transition-state theory on rev-vdW-DF2//r²SCAN+rVV10 (no better than guessing on published processes) predicts that the initial uptake of tricarbonyl(trimethylenemethane)ruthenium after the inhibitor butylamine (100 Pa; a layer with a one-molecule gap in each cell wherever it stays) on bare Ru(0001) versus methylated amorphous SiO2 (a model of SiOCH), with 2.8 Si-CH3 and 1.4 OH per nm² (precursor at 10 Pa) (remark: this method missed its lab check on sticking probabilities; first steps on ideal surfaces, not a film's selectivity; one patch of a glass that a learned potential made; the limits are for a further step that takes 1 s or no time; the slab may have a lower form; this approach missed its lab check on selectivity; uptake on Ru(0001) may be too high; uptake on SiOCH may be too low) has a lower limit of log10 of the uptake rate on Ru(0001) over that on SiOCH (250 °C) of 9.9, a lower limit of log10 of the uptake rate on Ru(0001) over that on SiOCH (350 °C) of 9.0, a upper limit of log10 of the uptake rate on Ru(0001) over that on SiOCH (250 °C) of 12.3 and a upper limit of log10 of the uptake rate on Ru(0001) over that on SiOCH (350 °C) of 13.1.